Computed values

Q: What does r²SCAN with independent particles and HSE06's gap, at 589 nm give for orthorhombic InS (Pnnm)?
A: The birefringence at 589 nm, if that lies below the direct gap is 0.558 and the refractive index at 589 nm, if that lies below the direct gap is 3.26.